First-principles data

AuGa5Te8 [P-42m] by HSE => theoretical electronic band gap 0.9 eV
SrPtPdGa2 [I-4m2] by PBEsol+DMFT => theoretical electronic band gap 0.0 eV